| formula | method | remark | barrier height from the adsorbed reactant to the transition state [eV] |
|---|---|---|---|
| scission of surface-bound Mo(OH)Cl4 into surface-bound MoCl4 and OH on Mo(110) | RPBE//rev-vdW-DF2 | - | 0.30 |
| decomposition of surface-bound B2 to 2 surface-bound boron atoms on the Ru(0001) facet | optB88-vdW//rev-vdW-DF2 | the same calculation in rev-vdW-DF2 missed its lab check | 0.66 |